| formula | symmetry | method | hole effective mass (harmonic mean over directions) [m0] |
|---|---|---|---|
| Cs2Pb2Br3Cl3 | Fmmm | PBEsol | 0.148 |